Computed values

heavily phosphorus-doped SiGe (F-43m, 1.5×10²¹ dopant atoms/cm³ on 6.25% of the germanium sites), neutral dopants arranged periodically in an ordered alloy, fixed undoped r2SCAN cell, without spin-orbit interaction by TASK on r²SCAN geometries (remark: not checked against measurements) -> Fermi level above the conduction band edge (undoped host with as many electrons in rigid bands) 0.369 eV, density of states at the Fermi level (undoped host with as many electrons in rigid bands) 6.4e+21 per eV per cm³
Ge-doped InGaZnO4 (R3m, 25% of Zn sites substituted, 3.1×10²¹ cm⁻³), crystal with separate Ga and Zn layers, neutral dopants in a periodic supercell, undoped r2SCAN lattice parameters, without SOC by TASK on r²SCAN geometries (remark: not checked against measurements) -> Fermi level above the conduction band edge (undoped host with as many electrons in rigid bands) 2.621 eV, density of states at the Fermi level (undoped host with as many electrons in rigid bands) 5.4e+21 per eV per cm³
ZnO (P63mc) with Lu on 2.78% of the Zn sites (1.2×10²¹ cm⁻³), periodic array of neutral dopants, at the undoped r2SCAN lattice, no spin-orbit coupling by HSE06 on r²SCAN geometries (remark: not checked against measurements) -> Fermi level above the conduction band edge 1.197 eV
heavily bismuth-doped SiGe (F-43m, 1.5×10²¹ dopant atoms/cm³ on 6.25% of the germanium sites), neutral dopants arranged periodically in an ordered alloy, fixed undoped r2SCAN cell, without spin-orbit interaction by HSE06 on r²SCAN geometries (remark: not checked against measurements) -> Fermi level above the conduction band edge (undoped host with as many electrons in rigid bands) 0.370 eV, density of states at the Fermi level (undoped host with as many electrons in rigid bands) 6.8e+21 per eV per cm³
InGaZnO4 (R3m) with Sb on 25% of the Zn sites (3.1×10²¹ cm⁻³), crystal with Ga and Zn in separate layers, periodic array of neutral dopants, at the undoped r2SCAN lattice, site symmetry m, no spin-orbit coupling by HSE06 on r²SCAN geometries (remark: not checked against measurements; the Fermi level is uncertain) -> Fermi level above the conduction band edge 1.210 eV
Ge-doped ZnO (P63mc, 2.08% of Zn sites substituted, 8.8×10²⁰ cm⁻³), periodic neutral impurities, r2SCAN lattice of the undoped host, spin-orbit coupling neglected by LAK on r²SCAN geometries (remark: not checked against measurements) -> Fermi level above the conduction band edge (undoped host with as many electrons in jellium) 1.442 eV
Fd-3m Si_(1−x)Te_x with x = 0.781% (3.9×10²⁰ substitutional Te atoms per cm³), periodic neutral impurities, r2SCAN lattice of the undoped host, spin-orbit coupling neglected by r²SCAN (remark: not checked against measurements) -> Fermi level above the conduction band edge (undoped host with as many electrons in jellium) 0.238 eV
Zr-doped InGaZnO4 (R3m, 6.25% of Zn sites, 7.7×10²⁰ cm⁻³), crystal with separate Ga and Zn layers, neutral dopants in a periodic supercell, undoped r2SCAN lattice parameters, without SOC by LAK on r²SCAN geometries (remark: not checked against measurements) -> Fermi level above the conduction band edge 1.367 eV